First-principles data

Ni2OsIr3 (space group P4/mmm), no spin / DFT (r2SCAN) / formation energy 0.0 eV/atom